Computed values

formula	system	theory	remark	result
gaseous TaCl(OMe)	name: chloro(methoxo)tantalum	binary-encounter-Bethe (BEB) theory on Hartree-Fock orbitals with an ωB97M-V threshold	not checked against measurements; Hartree-Fock's electronic state may differ from DFT's; a ground state's spin is unsure; spin-contaminated	kiz (Maxwellian, Te = 2 eV) 7.2e-16 m³/s; kiz (Maxwellian, Te = 3 eV) 4.2e-15 m³/s; kiz (Maxwellian, Te = 5 eV) 2.2e-14 m³/s; kiz (Maxwellian, Te = 10 eV) 9.7e-14 m³/s
gas-phase dissociative ionization e⁻ + SiMe2I2 → SiMe2I + I⁺ + 2 e⁻	-	r²SCAN-D4//ωB97X-D3(BJ)	not checked against measurements	thermochemical threshold Eth(0 K) 13.56 eV